DFT results

DFT (r2SCAN) run on pyrite-type osmium disulfide finished: field gradient Vzz (S) = 12.9 ×10²¹ V/m², field gradient's asymmetry (S) = 0.00, quadrupole coupling size (S) = 21.7 MHz, highest NQR line (S) = 10.8 MHz
DFT (r2SCAN) run on Ca3Pd2Ag (#65) finished: elastic constant (C11) = 86.8 GPa, elastic constant (C12) = 36.2 GPa, elastic constant (C13) = 36.7 GPa, elastic constant (C22) = 88.2 GPa, elastic constant (C23) = 37.3 GPa, elastic constant (C33) = 89.7 GPa